First-principles data

According to SevenNet-l3i5 (machine-learned potential), In7N2P5 (R3m) has a volume per atom of 23.0 Å³ per atom.

According to GGA-PBEsol, Al4N2PSb (#6) (ε_[001] = +0.5%, uniaxial) has a volume per atom of 16.1 Å³ per atom.